According to PBE0, ZnCd4Se2Te3 (space group Cm) has a computed electronic band gap of 1.8 eV.